First-principles data

Cu2CdGeSe2S2 (space group Fmm2, orthorhombic)
functional: SCAN+rVV10
remark: doubtful: it includes the strain energy of another functional's geometry
E_mix (ref. Cu2CdGeSe4 and Cu2CdGeS4, both I-42m): 6.964 meV atom⁻¹